Calculated properties

Calculations on CdInAlSe3Te (P1) with HISS yield a computed band gap of 2.46 eV.
With r2SCANh, we obtain for B2Al4P3As3 (P3m1) a computed band gap of 1.16 eV.
Calculations on SrPbCl4 (R-3m) (1 + 1 superlattice) with DD-RSH-CAM yield a computed band gap of 6.36 eV.
Calculations on MnPtF6 (R-3) (+2% uniaxial strain along [11-20]) with HSE06 yield a computed band gap of 3.75 eV.
Calculations on LaAu2GeSi (I4mm) with WC yield a computed band gap of 0.00 eV.
Calculations on LiYI4 (C2/m) with LDA yield a computed band gap of 2.12 eV.
With RS-DDH, we obtain for ordered K0.5Na0.5ZnP (P4mm) a computed band gap of 1.60 eV.
Calculations on strontium hafnate (R-3c) (on the lattice of SrTiO3) with DD-RSH-CAM yield a computed band gap of 7.40 eV. When unstrained SrHfO3 (cubic perovskite, Pm-3m) is measured, the band gap is 6.1 eV.
Calculations on ordered GaTe0.25Se0.5S0.25 (Cm) with r2SCAN+D3(BJ) yield a computed band gap of 1.28 eV.
Calculations on dicesium plutonium hexachloride (P-3m1) (+0.8% biaxial strain in the (11-20) plane) with HSE06 yield a computed band gap of 3.05 eV.
Calculations on BeMg3Se4 (I-42m) with MS-B86bl yield a computed band gap of 3.32 eV.
Calculations on V3NbN4 (I4/mmm) with HSE06 yield a computed band gap of 0.00 eV.
Calculations on Hf2Co (P-3m1) (on the lattice of Hf2Ru) with LDA yield a computed band gap of 0.00 eV. In experiments on unstrained Hf2Co (E9_3, Fd-3m), the band gap is 0 eV (a metal, no gap).
With LDA, we obtain for Lu3AlC (Pm-3m) (on the lattice of Sc3AlC) a computed band gap of 0.00 eV.
With HSE06, we obtain for CaPtAgGe2 (I-4m2) a computed band gap of 0.00 eV.
Calculations on Ba2CN2BrI (Cm) with DD-r2SCANH yield a computed band gap of 6.22 eV.